Simulation summary

When CsY(SeO4)2 in P-3 is calculated with DFT (r2SCAN), the hole effective mass in the ab plane is 8.2 mₑ and the c-axis hole mass m_h,c is 18 mₑ.
When Ca3MgBr8 in R-3m is calculated with r2SCAN+rVV10, the hole effective mass in the ab plane is 2.9 mₑ and the c-axis hole mass m_h,c is 0.58 mₑ.
When GaCrRuO6 in P42nm, #102 is calculated with r2SCAN+U, the hole effective mass in the ab plane is 3.0 mₑ and the c-axis hole mass m_h,c is 4.3 mₑ.
When Gd3Si2O6Cl5 in C2/m, #12 is calculated with DFT (r2SCAN), the hole effective mass along b is 4.0 mₑ, the m* of holes at 5° from the c-axis is 4.8 mₑ and the hole effective mass at 5° from the normal to the bc plane is 17 mₑ.
When Ca2SnI6 in P-31m is calculated with r2SCAN+rVV10, the hole effective mass in the ab plane is 1.4 mₑ and the c-axis hole mass m_h,c is 0.76 mₑ.
When C2H3Cd2N3O5S in C2/c, #15 is calculated with r2SCAN+rVV10, the hole eff. mass (9° from a) is 6.2 mₑ, the hole effective mass along b is 7.8 mₑ and the effective hole mass along a direction tilted 9° from the normal to the a–b plane is 34 mₑ.
We ran DFT (r2SCAN) on CaTi2F10 in C2, #5 and found that its hole effective mass at 12° from the normal to the bc plane is 9.7 mₑ and its hole effective mass along b is 11 mₑ.
When RbPbLaCl6 in P-31c, #163 is calculated with r2SCAN+rVV10, the hole effective mass in the ab plane is 19 mₑ and the c-axis hole mass m_h,c is 20 mₑ.
When Rb4TlI5 in Immm, #71 is calculated with r2SCAN+rVV10, the hole effective mass along b is 0.43 mₑ and the m_h* (∥ a) is 7.8 mₑ.
When BaAuF6 in P-1, #2 is calculated with DFT (r2SCAN), the hole mass 10° off [011] is 19 mₑ and the hole eff. mass (24° from a) is 31 mₑ.
We ran r2SCAN+U on CsCdMoF6 in Imma and found that its c-axis hole mass m_h,c is 42 mₑ.
When La2CoO5 in P1, #1 is calculated with r2SCAN+U, the effective mass of holes at 5° to the ac-plane normal is 2.7 mₑ and the hole eff. mass (5° from a) is 6.8 mₑ.
We ran r2SCAN+rVV10 on NaAg2YBr6 in R3, #146 and found that its hole effective mass in the ab plane is 1.9 mₑ and its c-axis hole mass m_h,c is 1.1 mₑ.
When Na2PtS2 in Cmc21 is calculated with DFT (r2SCAN), the m_h* (∥ a) is 0.84 mₑ, the c-axis hole mass m_h,c is 3.0 mₑ and the hole effective mass along b is 8.9 mₑ.
We ran DFT (r2SCAN) on ordered Ba0.5Sr0.5NpO3 in Cmmm, #65 and found that its c-axis hole mass m_h,c is 1.5 mₑ and its hole effective mass along b is 1.9 mₑ.
When CH9Cl2N5 in P21/c is calculated with r2SCAN+rVV10, the effective hole mass along a direction tilted 15° from the normal to the a–b plane is 7.7 mₑ, the hole eff. mass (15° from a) is 14 mₑ and the hole effective mass along b is 23 mₑ.